CaGa4O7 (C2/c), Nb substituting for Ca, 1 in 4; r2SCAN (remark: doubtful: the moment doesn't fit the electron count, so bands are partly filled on this k-mesh); net spin moment of the cell: 2.037 μB; largest spin moment on one atom: 1.204 μB
trigonal PtTiNb2S8 (P3m1), substitutional zirconium impurity at the niobium site (site 2 of 2), substitution level 1/8; GFN1-xTB (tight binding); density of states within about 0.4 eV of the Fermi level: 0.932 states/eV per atom
Sc2InAlN4 (P4/mmm), neutral In vacancy, 32-atom cell; TM (remark: doubtful); calculated widest gap near the Fermi level: 0.635 eV
trigonal Hf2TaC2N (11-20) (P3m1), t_film = 8.0 Å; r2SCAN; work function: 3.3 eV
hexagonal Zr2V3Ir (P63/mmc); HSE06; calculated band gap: 0.0 eV
cubic CaZrF6 (Fm-3m); HSE06; lattice constant a: 8.547 Å; density: 2.610 g/cm³; mean distance to the nearest neighbour: 2.041 Å; shortest distance between two atoms: 2.010 Å; vs measured: a = 8.468 Å (ordered ReO3 type, cubic, 298 K)
RbK3Cu2As2 (Pm), Ag substituting for Cu, 1 in 8; LDA (remark: doubtful: it includes the strain energy of another functional's geometry); substitution energy: -0.2 eV
tetragonal LaIr2Al2 (100) (P4/nmm), t_film = 12.8 Å; optB88-vdW (remark: doubtful: it includes the strain energy of another functional's geometry); surface energy: 1.7 J/m2
cotunnite-type MnF2 (001) (Pnma), t_film = 10.3 Å; HSE06 (remark: not the ground state; doubtful: the cells may differ in a second way, such as a distortion that only some of them made, so their differences needn't come from the stated change); calculated band gap: 4.3 eV; vs measured: bulk MnF2 (phase not stated): band gap 9.9 eV (polymorph uncertain)
monoclinic Y5CS5 (100) (C2/m), t_film = 17.2 Å; PBEsol; surface energy: 1.4 J/m2
orthorhombic CsHO (110) (Pnma), t_film = 9.2 Å; LDA (remark: doubtful: it includes the strain energy of another functional's geometry); surface energy: 0.2 J/m2
monoclinic Y2Pt6Al (001) (C2/m), t_film = 12.0 Å; r2SCAN; mean distance to the nearest neighbour: 2.567 Å; distance between the film's outermost nuclei: 9.662 Å; shortest distance between two atoms: 2.449 Å
orthorhombic Y2Pt (001) (Pnma), t_film = 13.1 Å; PBEsol; surface energy: 1.1 J/m2
ScVB4 (P6/mmm), (11-20) surface, 7.6 Å film; HSE12; work function: 4.5 eV
LuB2C (Pbam), (100) surface, 13.3 Å film; r2SCAN+D4; surface energy: 3.0 J/m2
MgIrGe (P-62m), (10-10) surface, 17.1 Å film; PBEsol; work function: 4.2 eV